Computed values

According to DFT (PBEsol), Ni2CuAl3 in Cmmm has an atomic volume of 12.1 Å^3/atom.